Simulation summary

1. 4H-SiC, cadmium incorporated on the silicon sublattice (Cd_Si), 4H polytype, Si(h) site, q = -2, no phonon-carrier scattering, defect concentration 1×10²⁰ cm⁻³: r²SCAN + T-matrix and Boltzmann transport (remark: this method missed its lab check on dopants that give free carriers; the defect's scattering is probably a little low) mean phonon-defect scattering rate (2 THz) 1.3 ns⁻¹, mean phonon-defect scattering rate (3 THz) 21 ns⁻¹, mean phonon-defect scattering rate (4 THz) 690 ns⁻¹, mean phonon-defect scattering rate (6 THz) 73 ns⁻¹, mean phonon-defect scattering rate (8 THz) 69 ns⁻¹, mean phonon-defect scattering rate (12 THz) 91 ns⁻¹